Calculated properties

r2SCAN run on F on O's site in amorphous In-Ga-Zn oxide (In:Ga:Zn = 1:3:2), at an O site originally bonded to Ga at 1.82 Å, Ga at 1.83 Å, Zn at 1.99 Å (remark: a learned potential made the glass; not checked against measurements; one site in one model) finished: Fermi level, counted upwards from the conduction band minimum, at which the ion takes two electrons and parts into a neutral O vacancy and a distant ion (charge +1) = 0.16 eV
HSE06 run on one Cl atom replacing one O atom in amorphous In-Zn oxide (In:Zn atomic ratio 1:3), on a fourfold-coordinated O site with Zn (1.95, 1.98, 2.01 Å) and In (2.22 Å) neighbors in the pristine host (remark: a learned potential made the glass; not checked against measurements; one site in one model) finished: Fermi level, counted upwards from the conduction band minimum, at which the ion takes two electrons and parts into a neutral O vacancy and a distant ion (charge +1) = 0.99 eV